Computed values

Q: What does r2SCAN meta-GGA give for GaAl3N3As in P3m1 (-2.4% biaxial strain in the (0001) plane) (remark: doubtful: the k-mesh, or the interpolation on it, may be too coarse; without LO-TO splitting)?
A: The highest zone-center phonon is 730 cm-1.

Task: estimate the DFT-LDA result for I6LiTl2Y in Fm-3m (remark: without LO-TO splitting).
Answer: highest zone-center phonon 268 cm-1

Q: What does PBE0 give for AgAsSe2 in R3m?
A: The calculated band gap is 1.09 eV.
As measured, AgAsSe2 (rocksalt (B1), Fm-3m) has a band gap of 0.9 eV.

Task: estimate the r2SCAN meta-GGA result for thallium(I) hexafluoroarsenate in R-3 (remark: without LO-TO splitting).
Answer: highest zone-center phonon 666 cm-1

Q: What does r2SCAN meta-GGA give for CdPbS2 in P4/mmm?
A: The volume is 23.5 Å³/atom.

Task: estimate the GGA-PBEsol result for K2Pb2Se4Sr in C2/m.
Answer: electron effective mass 0.27 m_e

Task: estimate the optB88-vdW result for NSiVW in Pmm2.
Answer: density of states within about 0.2 eV of the Fermi level 0.569 states/eV per atom and mean Fermi velocity 2.656 10⁵ m/s

Q: What does PET-MAD-S 1.6 (machine-learned potential) give for ordered AlAs0.25Sb0.75 in P-4m2 ([100] axis strained uniaxially by +1%)?
A: The mean lattice thermal conductivity at 300 K is 33.80 W/(m K), the lattice thermal conductivity across the c axis at 300 K is 36.46 W/(m K), the lattice thermal conductivity along the c axis at 300 K is 28.49 W/(m K) and the mean lattice thermal conductivity at 300 K with a single isotope of each element is 34.60 W/(m K).